DFT results

[r2SCAN] Au3Pt (space group C2/m), V_{Au}^0 defect (site 2 of 3), 32 atoms per supercell: DOS within ~0.4 eV of E_F = 0.317 states/eV per atom
[r2SCAN-L] Ag3Pt3Te8 (space group R-3m): DOS within ~0.4 eV of E_F = 0.528 states/eV per atom
[HSE06] Au2MgScSi2 (space group Amm2), Ge_{Si} defect, substituted fraction x = 1/8: energy of substitution = 0.07 eV
[HISS] Ag2SrZn2 (space group P4/nmm), (100) face, film thickness 6.7 Å: DOS within ~0.2 eV of E_F = 0.334 states/eV per atom
[r2SCAN] A-type Y2O3 (space group P-3m1), Er substituting for Y, 1 in 12: theoretical electronic gap between occupied and empty levels = 0.000 eV
[r2SCAN+rVV10] CoIrScSn (space group F-43m), (110) face, film thickness 6.7 Å: vacuum work function = 4.16 eV
[PBEsol] Mo2Mn3Co (space group R-3m): atomic volume = 11.9 Å3/atom
[EAM (force field)] Co2Ni3Pd2 (space group Imm2), (100) face, film thickness 5.1 Å: surface energy per unit area = 1.94 J/m^2
[PBEsol] ordered NaSe0.5S0.5 (space group P6_3mc) (remark: doubtful): static k value = 8.7
[PBEsol] LaPd4Sn2 (space group P4_2/mnm), (001) face, film thickness 4.2 Å: vacuum work function = 4.10 eV
[N12] ordered SnSi2.5Ge0.5C3 (space group P1), Ge_{i}^0 defect, 28 atoms per supercell: DOS within ~0.4 eV of E_F = 0.134 states/eV per atom
[r2SCAN] Ta8Pt (space group Fmmm), Zr substituting for Ta (next to 8 Ta), 1 in 32: unit-cell parameter a = 4.677 Å, unit-cell parameter b = 9.917 Å, lattice parameter c = 13.72 Å, mean dopant–neighbour distance over the 8 closest atoms = 2.876 Å, relative change in volume per atom = 0.543 %
[HSE06] Co3Cu, (11-20) film, about 7 Å thick ({110} on the underlying cubic axes): DOS within ~0.2 eV of E_F = 0.215 states/eV per atom, spin polarisation of the electronic states near the Fermi level = 24.99 %, largest atomic spin magnetic moment = 2.244 Bohr magnetons
[HSE06] ordered GaP0.5Sb0.5, slab cut parallel to the (010) plane, ~7 Å thick ({11-20} of the parent hexagonal lattice): theoretical VBM–CBM gap = 0.00 eV
[SCAN+rVV10] gadolinium phosphide (space group Fm-3m): magnetization M = 3.50 μB/atom
[HSE06] S5SeSr6 (space group C2/m), Sc_{Sr} defect (site 1 of 2), substituted fraction x = 1/24 (remark: doubtful: the step to a band edge, which was taken from another method's bands, may not hold here): theoretical largest energy gap near the Fermi level = 3.393 eV